r2SCAN+U gives RhNiAg2O4 (space group No. 10) a calculated whole band gap of the insulating spin of 1.61 eV. r2SCAN+rVV10 predicts that ScCe3O4Br4 (space group No. 38) has an electron density of states mass of 4.9 m_e, an effective density of conduction states at 300 K of 2.7e+20 per cm³, a distance to the next conduction band of its spin of 0.00 eV, a hole density of states mass of 27 m_e, an effective density of valence states at 300 K of 3.5e+21 per cm³ and a distance to the next valence band of its spin of 0.00 eV. DFT-HSE06 gives CaZrGeO5 (space group C2/c) a calculated band gap of 5.67 eV. DFT-r2SCAN predicts that CuZrHf (space group No. 63) has a mean Bader basin volume (Hf) of 20.3 Å³, a mean Bader basin volume (Zr) of 17.2 Å³ and a mean Bader basin volume (Cu) of 19.3 Å³.